Calculated properties

Task: estimate the rigid-ion Morse (force field) result for MgSi2O5 (space group Cmcm, #63) (remark: doubtful: it relaxed to a cell whose proportions differ from the given one's by over 8%).
Answer: shear modulus (Hill average) 71.78 GPa, Young's modulus (Hill average) 186.0 GPa, Poisson's ratio (Hill average) 0.295, longitudinal speed of sound in a polycrystal 8.640 km/s, transverse speed of sound in a polycrystal 4.657 km/s and elastic Debye temperature 716.9 K